bare TiN(100) surface, C atom (bonded to H, C and S, and to Ti of the surface; one of 2 alike) of intact adsorbed thiophene, at a coverage of 0.86/nm²; PBEsol ΔSCF on r2SCAN+rVV10 geometries (remark: not checked against measurements); core-level C 1s binding-energy shift (relative to C bonded to H, C and S in gaseous thiophene, after adding the adsorbate-free surface's work function) -3.63 eV
gas-phase dissociation Al(vinyl)Cl2 → AlCl2 + C2H3; PBE0-D3(BJ)//ωB97X-D3(BJ) (remark: not checked against measurements); BDE(0 K) 3.76 eV
GaInZnO$_4$ (space group R3m), substitutional Ce on the Ga site (Ce$_\text{Ga}$); DD-RSH-CAM; Ce–O nearest-neighbour bond length for charge +1 2.11 Å; displacement of Ce from the lattice site in charge state +1 0.04 Å; Ce–O nearest-neighbour bond length for charge 0 2.20 Å; displacement of Ce from the lattice site in charge state 0 0.06 Å
unsupported (001) nanosheet comprising 5 cationic layers of orthorhombic Pca21-HfO$_2$, polar axis ∥ c, adsorbate-free, P+ and P− faces refer to the as-cut slab; r2SCAN+rVV10 (remark: not checked against measurements; the film left that phase as it relaxed, and what it became depends on the search); average bond length of 2-fold coordinated O at the negative polar surface 2.01 Å; mean atoms-in-molecules (AIM) charge per O atom bonded to 2 cations at the negative (P−) polar face -1.27 e; average bond length of 3-fold coordinated O at the negative polar surface 2.08 Å; mean atoms-in-molecules (AIM) charge per O atom bonded to 3 cations at the negative (P−) polar face -1.31 e
rutile SnO2 (space group P42/mnm), Gd on Sn's site; DFT-HSE06 (remark: a lower state may be missing; a further charge may be stable; not checked against measurements); lowest charge state that is stable -1 e
gaseous VBr2, name: vanadium dibromide; ωB97M-V without VV10//ωB97X-D3(BJ) (remark: not checked against measurements); static electronic polarizability (α$_{xx}$ + α$_{yy}$ + α$_{zz}$)/3 11.4 Å^3
amorphous Al$_2$O$_3$ bearing 7.2 OH groups per square nanometer, surface Al atom (bonded to 5 O, and to O of the adsorbate; 2.0 Å below the adsorbate-free surface's top heavy atom) beside intact adsorbed EtOH, at a coverage of 0.90/nm²; PBEsol ΔSCF on r2SCAN+rVV10 geometries (remark: one small patch, and a learned potential made the glass; the surface is metastable, as it has a lower form; its calibration, in a metal, may not carry over); aluminum 2p3/2 ionisation energy referred to the adsorbate-free surface's vacuum level after calibration against a single measured line 79.70 eV
H interstitial in an amorphous In-Zn mixed oxide (In:Zn = 1:2 by moles of metal), charge state q = -1, hydroxyl with r(O–Zn) = 1.99 Å, r(O–In) = 2.17, 2.30 Å and r(H···O) = 1.52 Å to the next O; DFT-r2SCAN (remark: a learned potential made the glass; this method's wavenumbers just missed their lab check); harmonic vibrational frequency of the O-H stretch 2540 cm^-1; O-H bond length 1.025 Å; Bader charge of the hydrogen atom 0.62 e
Si-terminated C54 TiSi2(010) with one adsorbed N atom per cell, cut with its top layer 0.72 Å above the next (Ti) layer, 163 Å² surface cell, with a the shortest axis and c the longest; LAK + Boltzmann transport (remark: the same calculation in r2SCAN missed its lab check on pure metals; the bare face reconstructs in this cell); 1 - p (0 for a specular surface) 0.663; resistivity increase due to surface scattering times film thickness, per surface, for thick films, averaged over the direction of current flow 12.85 μΩ cm nm; (ρ − ρ$_{bulk}$)·d per surface of a thick film, current parallel to [100] 10.82 μΩ cm nm; (ρ − ρ$_{bulk}$)·d per surface of a thick film, current parallel to [001] 14.99 μΩ cm nm; effective diffuse-scattering area per defect 35.4 Å²; Δ(ρt)/n$_d$ with n$_d$ in nm⁻² (clean surface as reference) 6.86 μΩ cm nm
Si, Fe in an interstitial position (Fe$_\text{i}$), charge +1, spin 3/2, about C3v symmetry, nucleus: Si with 4 Si at 2.35 to 2.42 Å and 1 Fe at 2.43 Å, 2.43 Å from the atom with the most spin, mean of 3 alike; DFT-HSE06 (remark: the isotropic part lacks core polarization); isotropic part of the ²⁹Si hyperfine tensor -1.55 MHz; b(²⁹Si) (A∥ = a + 2b) 1.03 MHz
amorphous SiO$_2$ surface bearing 4.1 Si-CH$_3$ groups per square nanometer, etch step (*O)2Si(CH3)2 + H2O(g) → (*O)2Si(CH3)(OH) + CH4(g) (H2O replacing CH3), at the silicon atom that originally has 1.64 and 1.65 Å Si-O bonds and 1.84 and 1.85 Å Si-C bonds, losing the 1.85 Å bond, 1.45 nm² per cell; HSE06-D3(BJ)//r2SCAN+rVV10 (remark: not checked against measurements; one patch of a glass that a learned potential made; one site of one small amorphous model); energy change on adsorption of the intact reactant (negative if bound) -0.34 eV; ΔE$_r$ for the most favorable site identified (isolated reactants → isolated products) -1.77 eV
LiF(100), reaction Li* + F* + SiH4(g) → LiH* + SiH3F(g) at a top Li atom (originally bonded to 5 F), A = 1.18 nm² per surface cell; ωB97M-V//r2SCAN+rVV10 (remark: not checked against measurements); energy of reaction for ligand uptake 1.42 eV
Rh atom inserted into amorphous Ta$_4$N$_5$, starting positions at the largest voids, after relaxation, mean over sites; DFT-r2SCAN (remark: a learned potential made the glass); atoms-in-molecules (AIM) charge on Rh at the saddle of the easiest diffusion jump -0.30 e; volume assigned to rhodium by Bader partitioning at the transition state of the lowest-activation-energy hop 18.5 Å^3; local moment on the Rh atom at the top of the lowest migration barrier 0.0 Bohr magnetons; closest-atom distance from Rh at the transition state of the lowest-barrier diffusion hop 2.20 Å
polar orthorhombic (Pca21) Hf$_{0.5}$Zr$_{0.5}$O$_2$ with La on 6.25% of the cation sites and compensating vacancies on 1.56% of the O sites, (111) film, -3% biaxial strain, Hf$_{15}$Zr$_{15}$La$_2$O$_{63}$ SQS cell, homogeneous polarization switching via Pbcm with O crossing the cation planes; DFT (LDA) (remark: the same calculation in r2SCAN+rVV10 missed its lab check; real films switch at far lower fields); intrinsic E$_c$ from the steepest slope of the path (forward) 14.0 MV/cm; E$_c$ (intrinsic, max. path slope, backward) 14.0 MV/cm
gas-phase dissociative electron attachment e⁻ + TaO(OMe)2 → TaO(OMe)⁻ + OCH3; B2GP-PLYP-D3(BJ)//ωB97X-D3(BJ) (remark: not checked against measurements); thermodynamic energy threshold E$_{thr}$ at 0 K 4.08 eV
pristine Ru(0001) compared to a-Al$_2$O$_3$ with a surface OH density of 7.2 per nm², initial uptake of bis(ethylcyclopentadienyl)ruthenium after the inhibitor acetic acid (100 Pa; a full layer wherever it stays), partial pressure of the precursor: 10 Pa; transition-state theory on optB88-vdW//r2SCAN+rVV10 (no better than guessing on published processes) (remark: r2SCAN+rVV10 missed its lab check on sticking probabilities; first steps on ideal surfaces, not a film's selectivity; one patch of a glass that a learned potential made; the slab has a lower form; this approach missed its lab check on selectivity; uptake on Al2O3 may be too low; uptake on Ru(0001) is rough); log10 of the uptake selectivity for Ru(0001) over Al$_2$O$_3$ (ratio of rates) at 150 °C 13.6; log10 of the uptake selectivity for Ru(0001) over Al$_2$O$_3$ (ratio of rates) at 250 °C 11.2; log10 of the uptake selectivity for Ru(0001) over Al$_2$O$_3$ (ratio of rates) at 350 °C 9.6